Q: What does SOGGA give for the CoPd2 (001) surface (space group I4/mmm, tetragonal) (16.6 Å thin film)?
A: The work function is 4.87 eV.

Task: estimate the HSE03 result for the (100) surface of TaAl (space group I41/amd) (9.8 Å film).
Answer: work function 4.53 eV

Q: What does HISS give for the (101) surface of PdAgSn4 (space group P4/mmm) (11.4 Å film)?
A: The work function is 4.33 eV.

Task: estimate the r²SCAN result for the HfTiN (001) surface (space group C2/m, monoclinic) (19.4 Å thin film).
Answer: work function 3.88 eV

Q: What does LDA give for the Na2PtS2 (100) surface (space group Immm, orthorhombic) (10.6 Å thin film) (remark: doubtful)?
A: The work function is 4.53 eV.

Task: estimate the rVV10 result for a 2D sheet of cobalt(II) telluride (space group P4/nmm, tetragonal) (2 monolayers).
Answer: work function 4.24 eV

Q: What does LDA give for the MoRh2Co (100) surface (space group I4/mmm, tetragonal) (5.6 Å thin film)?
A: The work function is 4.72 eV.

Task: estimate the rev-vdW-DF2 result for a (110)-cut slab of SrCaAuAg (thickness ~8 Å, Cu replacing the outermost Ag atoms).
Answer: work function 2.78 eV

Q: What does PBEsol give for the TiV3C2P2 (11-20) surface (space group P3m1, trigonal) (4.6 Å thin film)?
A: The work function is 4.31 eV.

Q: What does r²SCAN give for the W4Mn (100) surface (space group I4/m, tetragonal) (10.3 Å thin film)?
A: The work function is 4.15 eV.

Q: What does HSE06 give for the RhCo4Al5 (110) surface (space group P4/mmm, tetragonal) (8.1 Å thin film)?
A: The work function is 4.70 eV.

Task: estimate the r2SCAN+SOC result for a sheet of Ta4WSe10 (space group Cm) (2 layers).
Answer: work function 5.43 eV

Task: estimate the r²SCAN result for the BaSr2Zn4 (100) surface (space group Immm, orthorhombic) (8.8 Å thin film).
Answer: work function 2.76 eV

Q: What does vdW-DF-C09 give for the CaYAuAg (110) surface (space group F-43m, cubic) (10.1 Å thin film)?
A: The work function is 2.53 eV.

Q: What does PBEsol give for the inverse Heusler Fe2NiGa (110) surface (6.0 Å thin film)?
A: The work function is 4.84 eV.

Task: estimate the vdW-DF-cx result for the Ta3NbMo2 (110) surface (space group P4/mmm, tetragonal) (6.8 Å thin film).
Answer: work function 4.30 eV

Q: What does HISS give for a (110) film of YPtPdIn (about 12 Å thick, with Cd for the outermost In)?
A: The work function is 3.62 eV.

Task: estimate the rev-vdW-DF2 result for a (11-20)-cut slab of titanium monoselenide (thickness ~8 Å, S replacing the outermost Se atoms).
Answer: work function 3.79 eV

Task: estimate the r²SCAN result for the SrMg2PtSi (100) surface (space group I4mm, tetragonal) (4.4 Å thin film).
Answer: work function 2.43 eV

Task: estimate the PBEsol result for the half-Heusler TaCoSn (110) surface (space group F-43m, cubic) (10.4 Å thin film).
Answer: work function 4.55 eV

Q: What does HSE06 give for the SrAg4Ge2 (100) surface (space group Cmmm, orthorhombic) (11.0 Å thin film)?
A: The work function is 3.89 eV.

Q: What does r²SCAN give for the V2RhPd2 (101) surface (space group I4/mmm, tetragonal) (8.0 Å thin film) (remark: doubtful)?
A: The work function is 4.37 eV.

Q: What does r²SCAN give for the (11-20) surface of Ti4AuGaC2 (space group P-6m2) (7.6 Å film)?
A: The work function is 3.42 eV.

Task: estimate the r²SCAN result for the Mg5Zn (10-10) surface (space group R32, rhombohedral) (6.2 Å thin film).
Answer: work function 3.47 eV